GGA-PBEsol predicts that GdCuF6 (R-3m, #166) (remark: doubtful) has a CBM effective mass of 1.01 m0.
HSE06 hybrid DFT gives Ir4BSi (C2/m) a cell volume per atom of 13.5 Å3/atom.
DFT-LDA predicts that C3HClTe3 (P2_1/c, #14) (at 2 GPa) has a theoretical energy gap of 0.74 eV.
HISS predicts that Ni3InSnS2 (R-3m, #166) (-0.75% biaxial strain in the (0001) plane) has a density of states N(E) averaged over approximately EF ± 0.2 eV of 0.270 states/eV per atom, an energy relative to the unstrained structure of 0.906 meV/atom and an average in-plane stress (tensile positive) of -1.203 GPa.
HSE06 hybrid DFT gives AgAlS2 (Pna21) (+1.5% uniaxial strain along [001]) a longest Ag bond length in the first coordination shell of 2.606 angstrom and an average transverse strain of -0.469 %.
PET-OMAD-S+D3(BJ) (machine-learned potential) gives ScPS4 (P-1) (-2.25% biaxial strain in the (001) plane, other dimensions held) an energy relative to the unstrained structure of 7.272 meV/atom and an average in-plane stress (tensile positive) of -2.783 GPa.
GGA-PBEsol predicts that PtPd2Ni4 (R3m, #160) (spins ferromagnetic) has a net magnetic moment μ of 0.51 μB/atom.
HSEsol gives W2MoVTe8 (P3m1, #156) a net magnetic moment μ of 0.08 μB/atom.
HSE06+D3 gives bismuth disulfide (C2/m, #12) (remark: doubtful) a direction-averaged hole mass mh (harmonic mean) of 0.410 m0.
r2SCAN+D3(BJ) gives W2ReS6 (P-6m2, #187) a cell volume per atom of 18.5 Å3/atom.
r2SCAN meta-GGA predicts that Sc3O (P6_3/mcm, #193) (remark: without LO-TO splitting) has a highest phonon wavenumber at q = 0 (without LO–TO splitting) of 550 1/cm.
r2SCAN meta-GGA gives Ru5Ni2Sn4 (P3m1, #156) a formation energy of 0.06 eV per atom.